Simulation summary

Formula, Symmetry, Case, Theory, Remark, ²⁹Si principal hyperfine coupling constant (smallest in magnitude) [MHz], Median-magnitude eigenvalue of A(²⁹Si) [MHz], Silicon-29 hyperfine interaction along the principal axis of strongest coupling [MHz]
diamond cubic Si, Fd-3m, "Al on Si's site next to a vacancy of Si, charge -2, spin 1/2, about C2h symmetry, nucleus: Si with 4 Si at 2.36 to 2.39 Å, 4.02 Å from the atom with the most spin, mean of 4 alike", HSE06, the isotropic part lacks core polarization, -4.61, -4.73, -8.71